{"formula": "Sc15VRu8OsPt7", "sg": "R3m", "xc": "PBEsol", "atomic volume [Å^3/atom]": 16}
{"formula": "Li5Au6Al", "sg": "P2/m", "xc": "r2SCAN", "atomic volume [Å^3/atom]": 15}
{"formula": "Cs2CaZrO4", "sg": "P2/c", "case": "(100) surface", "xc": "band alignment in G0W0 (on r²SCAN's bands)", "E_vac − E_VBM (G0W0, lowest-energy surface) [eV]": 3.07, "depth of the G0W0 quasiparticle conduction band edge below the vacuum level [eV]": -1.62}
{"formula": "Be8BCl3F16", "sg": "Pmm2", "xc": "r2SCAN", "volumetric mass density [g cm⁻³]": 1.54, "E_hull (compound itself excluded from the hull) [meV/atom]": 21, "E_coh per atom [eV/atom]": 5.09}
{"formula": "Ni2GaSi", "sg": "Fm-3m", "xc": "r2SCAN", "volumetric mass density [g cm⁻³]": 7.86, "E_coh per atom [eV/atom]": 4.53, "density of states at the Fermi energy [per eV per atom]": 0.293}
{"formula": "Sn7Nb12O44", "sg": "P-1", "xc": "HSE06", "theoretical band-gap energy [eV]": 4.2}
{"formula": "Ca10NiCr9O40", "sg": "I-4m2", "xc": "r²SCAN+U", "net magnetization [μ_B/atom]": 0.0}
{"formula": "Zr5Pt2In4", "sg": "Cmmm", "xc": "r2SCAN", "volumetric mass density [g cm⁻³]": 9.41, "E_hull (compound itself excluded from the hull) [meV/atom]": 80, "E_coh per atom [eV/atom]": 5.13, "density of states at the Fermi energy [per eV per atom]": 0.61}
{"formula": "Hf2V2Si3", "sg": "P21/c", "case": "(100) surface", "xc": "r2SCAN", "work function [eV]": 4.7}
{"formula": "MnFe2B", "sg": "Pnma", "case": "(110) facet", "xc": "RPBE", "DFT-RPBE adsorption energy E_ads of N [eV]": -1.20}
{"formula": "cubic perovskite SrSiO3", "xc": "HSE06", "theoretical minimum vertical gap between the valence and conduction bands [eV]": 5.41, "bandgap calculated with spin–orbit coupling (SOC) [eV]": 4.73}
{"formula": "Ag15MgCd8AlGe7Se32", "sg": "P1", "case": "(10-1) facet", "xc": "r2SCAN", "surface energy per unit area [J m⁻²]": 0.3}
{"formula": "Ga8Ti8O27S", "sg": "P1", "xc": "HSE06", "heat of formation [eV/atom]": -2.5}
{"formula": "Sc2Fe2RuAl", "sg": "Cmcm", "xc": "r2SCAN", "shear modulus of elasticity [GPa]": 52, "modulus of elasticity [GPa]": 137}
{"formula": "Cs2WNIBr4", "sg": "I4mm", "xc": "HSE06", "net magnetization [μ_B/atom]": 0.0}
{"formula": "skutterudite Sn3Ir2S3", "case": "neutral missing iridium atom (VIr)", "xc": "r2SCAN", "ΔM_tot per vacancy [μB]": 1}